DFT results

When Pd6Ge5Sb (P21/m, no. 11) is calculated with r2SCAN, the incompressibility is 128 GPa.
We ran r2SCAN+rVV10 on GeTa2Te4 (Pnnm, no. 58) and found that its incompressibility is 62 GPa.
We ran HSE06 on MnBe2P2 (P-4m2, no. 115) and found that its theoretical Eg is 1.63 eV.
We ran r2SCAN on ThRu3 (Cmcm, no. 63) and found that its G is 63 GPa and its modulus of elasticity in tension is 165 GPa.
When Rb15Ga(BF4)Br9Cl6 (R3m) is calculated with r2SCAN+rVV10, the magnetic moment per atom is 0.00 μ_B/atom.
We ran r2SCAN on Sc2Nb3Si4 (P41212, no. 92) and found that its G is 105 GPa and its modulus of elasticity in tension is 257 GPa.
When NaBa31Ti7PN32 (P1, no. 1) is calculated with r2SCANh, the theoretical Eg is 1.92 eV.
When Pa2GeO6 (Cm) is calculated with r2SCAN, the ρ_calc is 8.77 g/cm³, the E_hull (compound itself excluded from the hull) is 100 meV per atom and the cohesive energy Ec is 6.94 eV per atom.
When Ga4SnSb2Te (I-42m) (carriers: electrons) is calculated with HSE06 with spin-orbit coupling where it matters, at 300 K, the conduction-band DOS effective mass from HSE06 is 0.04 mₑ.
We ran r2SCAN on FeB2 (iron diboride) (Pnma, no. 62) and found that its formation energy is 0.03 eV per atom.
We ran r2SCAN+rVV10 on Rb4CaCl6 (R-3c, no. 167) and found that its ρ_calc is 2.82 g/cm³, its E_hull (compound itself excluded from the hull) is -8 meV per atom and its cohesive energy Ec is 3.67 eV per atom.
When SrPbS2 (R-3m, no. 166) is calculated with HSE06, the theoretical Eg is 2.46 eV.